Computed values

| formula | space group | system | functional | result |
|---|---|---|---|---|
| SrFeSi2O6 | I4/m | - | r2SCAN+U | formation energy -2.84 eV/atom |
| Ag₃AlP₂ | P1 | - | r2SCAN+rVV10 | density 6.11 g/cm³; energy above competing phases 74 meV/atom; cohesive energy 3.57 eV/atom; states at Fermi level 0.15 per eV per atom |
| Ti₃CrCo₄Si₄ | Pmc2₁ | - | r²SCAN | largest atomic moment 2.72 μB; magnetisation 0.00 T; size of the spin polarisation at Fermi level 0.00 %; lead of parallel spins over the best other order -79 meV per magnetic atom |
| Bi₂CrSbS₆ | P2₁/m | - | r2SCAN+rVV10 | density 5.52 g/cm³; energy above competing phases 35 meV/atom; cohesive energy 3.56 eV/atom |
| PdSnGe | C2/m | - | r²SCAN | formation energy -0.27 eV/atom |
| Cu₁₂Fe₁₇OsO₄₀ | C2/m | - | r²SCAN | net magnetic moment 0.06 μB/atom |
| Cs5KAsI3 | P21/m | - | r²SCAN | net magnetic moment 0.00 μB/atom |
| YReNSeF2 | P1 | - | r2SCAN+rVV10 | volume 16.3 Å³/atom |
| BaFe₃AsO₇ | R-3m | - | r2SCAN+U | magnetisation with spins free to turn 0.00 T; net moment per magnetic atom with spins free to turn 0.00 μB |
| Lu₃Be₂Si₃ | Cmcm | - | GGA-PBEsol | bulk modulus 100 GPa |
| NiP (nickel monophosphide) | Cmc2₁ | (310) slab, no spin | r²SCAN | work function 5.27 eV |
| Mg₃SiPN₅ | P2₁ | - | r2SCAN+rVV10 | calculated band gap 4.20 eV |